We ran r²SCAN+rVV10 on Pm-3m TbHg(111) on Fm-3m Cu(111), fit 2 and found that its work of separation is 2.63 J/m², its shortest distance across is 2.63 Å and its contact potential is -0.809 eV.
We ran r²SCAN+rVV10 on Fm-3m Al(110) on P2/c InTaO4(010), fit 2 (remark: this method failed a lab check: work of separation) and found that its work of separation is 1.69 J/m².
When I-42d ZnSiAs2(101) covered by R-3 CaSnO3(01-12) is calculated with r²SCAN+rVV10, the work of separation is 0.743 J/m², the shortest distance across is 1.96 Å and the interface dipole is -1.11 eV.
When Fm-3m NaBr(110) on Fd-3m Ge(110), fit 3 is calculated with r²SCAN+rVV10, the work of separation is 0.589 J/m², the shortest distance across is 2.77 Å and the interface dipole is -1.42 eV.
When P2_12_12_1 BaSiO3(001) covered by P-3m1 SrMg2Sb2(0001) is calculated with r²SCAN+rVV10, the work of separation is 0.773 J/m², the shortest distance across is 1.99 Å and the interface dipole is 1.84 eV.
When Pnnm NiSb2(010) covered by Fm-3m YP(100), fit 4 is calculated with r²SCAN+rVV10, the work of separation is 0.931 J/m², the shortest distance across is 2.54 Å and the contact potential is -0.694 eV.
We ran r²SCAN+rVV10 on Pm-3m TmMg(110) covered by Im-3m Mo(110), fit 2 and found that its work of separation is 3.35 J/m², its shortest distance across is 2.75 Å and its contact potential is 0.987 eV.
We ran r²SCAN+rVV10 on P-4m2 HgCdTe2(100) [zincblende (110)] on Pnma MoO3(100) and found that its work of separation is 0.198 J/m², its shortest distance across is 3.18 Å and its interface dipole is -1.45 eV.
We ran r²SCAN+rVV10 on C2/m Ga2O3(100) covered by I4/mmm Ba2ZnN2(001) and found that its work of separation is 0.706 J/m², its shortest distance across is 3.01 Å and its interface dipole is -2.70 eV.
We ran r²SCAN+rVV10 on I4/mcm Fe2B(101) on Fm-3m GeTe(110) (remark: this method failed a lab check: work of separation) and found that its work of separation is 1.98 J/m².
When F-43m InP(100) covered by F-43m NbRuSb(100), fit 2 is calculated with r²SCAN+rVV10, the work of separation is 2.33 J/m², the shortest distance across is 2.34 Å and the interface dipole is -0.307 eV.
We ran r²SCAN+rVV10 on Pm-3m RbGeI3(100) covered by Fm-3m NiO(100) and found that its work of separation is 0.458 J/m², its shortest distance across is 2.02 Å and its interface dipole is -1.65 eV.
When a bilayer of TaNiTe2 is calculated with r²SCAN+rVV10 (remark: this method failed a lab check: work of separation), the work of separation is 0.386 J/m².
When Fm-3m LaP(100) covered by Fd-3m Ge(100) is calculated with r²SCAN+rVV10, the work of separation is 1.21 J/m², the shortest distance across is 2.39 Å and the interface dipole is 1.16 eV.
We ran r²SCAN+rVV10 on P-43m Cu3VSe4(110) covered by P2_1/m Bi2In4S9(001) and found that its work of separation is 0.665 J/m², its shortest distance across is 2.16 Å and its interface dipole is 0.204 eV.
We ran r²SCAN+rVV10 on P-62m CaP(10-10) covered by R-3m Sb2Te3(0001) and found that its work of separation is 0.714 J/m², its shortest distance across is 3.06 Å and its interface dipole is 1.30 eV.
When I4/mmm Ca4As2O(001) covered by I-42m NiSi3P4(100) is calculated with r²SCAN+rVV10, the work of separation is 0.963 J/m², the shortest distance across is 2.33 Å and the interface dipole is 1.85 eV.
We ran r²SCAN+rVV10 on Na(110)/MoC(10−10) (tungsten carbide structure) and found that its work of separation is 1.67 J/m², its work of adhesion (at most twice the metal's surface energy) is 0.526 J/m², its contact angle is 0 degrees and its spacing is 2.14 Å.
When Pnma GeS(100) covered by F-43m AlSb(110) is calculated with r²SCAN+rVV10, the work of separation is 0.316 J/m², the shortest distance across is 2.31 Å and the interface dipole is 0.623 eV.
We ran r²SCAN+rVV10 on C2/m Sb2AsS2(20-1) on Fd-3m Ge(110) and found that its work of separation is 0.593 J/m², its shortest distance across is 2.31 Å and its interface dipole is -0.308 eV.
When F-43m ZnS(100) covered by P4_2/nmc ZrO2(100) is calculated with r²SCAN+rVV10, the work of separation is 1.09 J/m², the shortest distance across is 1.94 Å and the interface dipole is -1.18 eV.
We ran r²SCAN+rVV10 on R-3m LiRhO2(10-14) on P-4m2 InGaAs2(001) [zincblende (100)] and found that its work of separation is 1.37 J/m², its shortest distance across is 1.92 Å and its interface dipole is -0.761 eV.
We ran r²SCAN+rVV10 on P2_1/c HfO2(11-1) covered by F-43m InSb(100) and found that its work of separation is 0.535 J/m², its shortest distance across is 2.26 Å and its interface dipole is 0.487 eV.
When Cmcm InPO4(010) covered by R-3m KErTe2(10-11) is calculated with r²SCAN+rVV10, the work of separation is 1.28 J/m², the shortest distance across is 2.26 Å and the interface dipole is -2.24 eV.
When I4_1/amd HfSiO4(110) covered by P4/nmm ThOTe(001) is calculated with r²SCAN+rVV10, the work of separation is 0.235 J/m², the shortest distance across is 3.26 Å and the interface dipole is -0.123 eV.
When Fm-3m MgO(100) covered by Pm-3m SrZrO3(100) is calculated with r²SCAN+rVV10, the work of separation is 1.98 J/m², the shortest distance across is 2.19 Å and the interface dipole is -0.440 eV.
We ran r²SCAN+rVV10 on P6_3/mmc MoSe2(0001) covered by Pnma SnS(100) and found that its work of separation is 0.409 J/m², its shortest distance across is 3.43 Å and its interface dipole is -0.236 eV.
When R-3m RbDyO2(10-14) covered by Fm-3m Al(111), fit 3 is calculated with r²SCAN+rVV10 (remark: this method failed a lab check: work of separation), the work of separation is 0.934 J/m².
When P-6m2 WN(10-10) covered by I4_1/amd Sn(110), fit 4 is calculated with r²SCAN+rVV10, the work of separation is 0.785 J/m², the shortest distance across is 2.38 Å and the contact potential is -0.464 eV.
When Fd-3m LiGa(111) covered by Pm-3m LaSn3(111) is calculated with r²SCAN+rVV10, the work of separation is 0.985 J/m², the shortest distance across is 2.73 Å and the contact potential is 0.622 eV.
When R-3m RbYS2(0001) on P-3m1 MgI2(0001) is calculated with r²SCAN+rVV10, the work of separation is 0.149 J/m², the shortest distance across is 3.87 Å and the interface dipole is -0.443 eV.
We ran r²SCAN+rVV10 on P-6m2 InSe(0001) on P63/mmc MoTe2(0001) and found that its work of separation is 0.243 J/m², its shortest distance across is 3.73 Å and its interface dipole is 0.0983 eV.